## Nb7V in I4/mmm, Cr substituting for V, 1 in 4
BEEF-vdW results
N(E) within ~0.4 eV of EF: 1.475 states/eV per atom

## BaCaMgAu2 in I-4m2, no. 119, Ag_Mg, sublattice concentration 1/5
PET-OMAD-S (machine-learned potential) results
energy of substitution: 0.09 eV